{"formula": "reaction C6H6* → cyclo[CCHCHCHCHCH]* + H* on Si-terminated tetragonal MoSi2(112)", "xc": "rev-vdW-DF2", "remark": "this method missed its lab check", "transition-state energy relative to the adsorbed reactant [eV]": 1.30, "transition-state energy referenced to the vapour-phase reactant [eV]": 0.43}
{"formula": "fragmentation of surface-bound MoO(NH)Cl3 into surface-bound MoOCl3 and NH on the (001) face of beta-Mo2N terminated by molybdenum and nitrogen", "xc": "optB88-vdW//rev-vdW-DF2", "remark": "the same calculation in rev-vdW-DF2 missed its lab check", "transition-state energy relative to the adsorbed reactant [eV]": 1.04}